DFT results

Si: silicon with 2 B added and 1 Si removed, structure f05052 by PBEsol -> energy from the start -0.23 eV